We ran LDA on the I_Se defect (site 1 of 3) in a sheet of As2Se3 (arsenic(III) selenide) (I doping level: 5.56%) (remark: doubtful) and found that its work function is 4.56 eV.